ZnAlNO (Pca21) was studied in DFT (PBEsol) (remark: without LO-TO splitting), where its top zone-centre optical mode equals 742 cm^-1.

Within DFT (PBEsol), the (1 0 0) surface of PrSF (#129) (5.8 Å film) is found to have a magnetic moment per atom of 0.7 Bohr magnetons per atom.